Simulation summary

## orthorhombic Ni4Pb3Sn(001) surface (space group Pmmn)
RPBE results
RPBE ΔE_ads(*H): -0.38 eV
OH adsorption energy using the revised PBE functional of Hammer, Hansen and Nørskov: 0.31 eV
ΔE_H* − ΔE_OH* from RPBE: -0.69 eV

## LaCu2Zn9 (space group I41/amd), (210) surface
RPBE results
RPBE ΔE_ads(*H): -0.324 eV
CO adsorption energy using the revised PBE functional of Hammer, Hansen and Nørskov: -1.00 eV
ΔE_H* − ΔE_CO* from RPBE: 0.67 eV

## cubic Mo3Ru(210) surface (space group Pm-3n)
RPBE results
RPBE ΔE_ads(*H): -0.84 eV
OH adsorption energy using the revised PBE functional of Hammer, Hansen and Nørskov: -1.43 eV
ΔE_H* − ΔE_OH* from RPBE: 0.59 eV

## tetragonal Zr4Co4Si7 (space group I4/mmm)
RPBE results
remark: −0.82 eV and −0.84 eV on other faces
RPBE ΔE_ads(*H): -1.065 eV

## trigonal BaRh(0001) surface (space group P-3m1), slab: large
RPBE results
RPBE ΔE_ads(*H): -0.63 eV

## orthorhombic BaCa2Au4(112) surface (space group Immm)
RPBE results
RPBE ΔE_ads(*H): 0.05 eV

## Hf2ZnAl3 (space group P63/mmc), (10-10) surface, slab: large
RPBE results
RPBE ΔE_ads(*H): -0.778 eV

## Zr2TiN2 (space group Immm), slab: large
RPBE results
RPBE ΔE_ads(*H): -0.74 eV

## tetragonal ZrTaN(001) surface (space group P4/nmm), slab: large
RPBE results
RPBE ΔE_ads(*H): 0.27 eV

## tetragonal niobium tetratelluride (NbTe4) (space group P4/mcc), (100)-oriented surface
RPBE results
RPBE ΔE_ads(*H): 0.37 eV
RPBE ΔE_ads(*N): 2.31 eV
RPBE adsorption energy of H relative to that of N: -1.938 eV

## Zr4GeN2 (space group Cmcm), (130) surface
RPBE results
RPBE ΔE_ads(*H): -1.25 eV

## tetragonal Ta2Mo (space group I4/mmm)
RPBE results
RPBE ΔE_ads(*H): -0.77 eV
OH adsorption energy using the revised PBE functional of Hammer, Hansen and Nørskov: -1.349 eV
ΔE_H* − ΔE_OH* from RPBE: 0.58 eV

## rhombohedral Ni3S8(10-11) surface (space group R-3)
RPBE results
RPBE ΔE_ads(*H): -0.068 eV
CO adsorption energy using the revised PBE functional of Hammer, Hansen and Nørskov: -0.26 eV
ΔE_H* − ΔE_CO* from RPBE: 0.19 eV

## cubic hafnium diselenide (HfSe2) (space group Fd-3m), (100)-oriented surface
RPBE results
RPBE ΔE_ads(*H): 0.42 eV

## orthorhombic VNiGe(210) surface (space group Pnma)
RPBE results
RPBE ΔE_ads(*H): -0.66 eV
CO adsorption energy using the revised PBE functional of Hammer, Hansen and Nørskov: -1.478 eV
ΔE_H* − ΔE_CO* from RPBE: 0.82 eV

## orthorhombic TmRh4Ge2(410) surface (space group Pnma)
RPBE results
RPBE ΔE_ads(*H): -0.91 eV
CO adsorption energy using the revised PBE functional of Hammer, Hansen and Nørskov: -2.059 eV
ΔE_H* − ΔE_CO* from RPBE: 1.15 eV